Computed values

At the r2SCAN+SOC level, LaZr2Ga2 (I4/mmm) shows a density of states within about 0.4 eV of the Fermi energy of 1.073 states/eV per atom.
According to LDA, CoPt2Cu2 (R-3m, #166) has a magnetization M of 0.4 μB per atom.
At the r²SCAN level, BaSr2Mg2In2 (R-3m, #166) shows an average volume per atom of 36 Å³/atom.
At the PET-OMat-S (machine-learned potential) level, RuCo2CuAl4 (I4/mmm) shows a Voigt–Reuss–Hill shear modulus of 88.26 GPa, an isotropic Young's modulus in the Voigt–Reuss–Hill (VRH) scheme of 224.7 GPa, a stiffness matrix element C11 of 283.2 GPa, a stiffness matrix element C12 of 82.21 GPa, a stiffness matrix element C13 of 136.9 GPa and a stiffness matrix element C33 of 207.9 GPa.
At the PET-MAD-S 1.6 (machine-learned potential) level, Y6GaAs2 (P-62m, #189) (remark: without LO-TO splitting) shows a highest optical phonon frequency at Γ of 198 cm^-1.
At the r²SCAN level, the (110) surface of Fe4Co3Pd (I41/amd) (8.1 Å film) shows a density of states within about 0.2 eV of the Fermi energy of 0.538 states/eV per atom, a spin polarisation near the Fermi level of -43.56 % and a largest on-site spin moment of 3.282 μB.
According to PBEsol+DMFT, BaMnP2S8 (P-3, #147) has a largest lasting magnetic moment of any d shell in the paramagnetic regime of 3.288 μB and a maximum instantaneous local moment of a d shell of 3.508 μB.
At the r²SCAN level, CdSn4Te5 (I4/m, #87) shows an average volume per atom of 31 Å³/atom.
At the HSE06 level, a N-on-P substitution (site 1 of 4) in Ga5AlP6 (Pmm2, #25) (1 in 12) shows a ΔE_sub of 0.6 eV.
At the r²SCAN level, neutral Nb on the As site in TiNbCAs (P-3m1, #164) (32-atom cell, from the pure elements) shows an E_f of 4.1 eV.
According to HISS, MgHg2Zn2Te5(11-20) (R3m, #160) (6.7 Å film) has a calculated direct gap E_g,dir of 2.329 eV.
At the r2SCAN+SOC level, Ba3MgY3Se8 (R-3m) shows a density of states within about 0.4 eV of the Fermi energy of 0.215 states/eV per atom.
At the PBEsol level, scandium niobate(010) (C2/c, #15) (10.5 Å film) (remark: doubtful: the cells may differ in a second way, such as a distortion that only some of them made, so their differences needn't come from the stated change) shows an electron affinity χ of 3.3 eV.
According to r²SCAN, CoNiSi (Pnma, #62) has a density of states within about 0.4 eV of the Fermi energy of 0.766 states/eV per atom, a Voigt–Reuss–Hill shear modulus of 95.11 GPa, an isotropic Young's modulus in the Voigt–Reuss–Hill (VRH) scheme of 251.5 GPa, a Hill-averaged Poisson ratio of 0.322, a polycrystalline P-wave velocity of 6.858 km s⁻¹ and a transverse elastic wave velocity in the polycrystal of 3.513 km s⁻¹.
At the PBEsol level, rock-salt chromium mononitride(001) (Fm-3m, #225) (18.2 Å film) (remark: not the ground state; doubtful: the cell isn't fully relaxed) shows an E_surf of 0.9 J/m².
According to HSE06, CoTi2S4(001) (C2/m, #12) (15.3 Å film) has a WF of 5.1 eV.